Calculated properties

## Co(0001) with a quarter monolayer of Cl
r2SCAN+rVV10 results
remark: the added element's arrangement is assumed
workfunction: 5.1 eV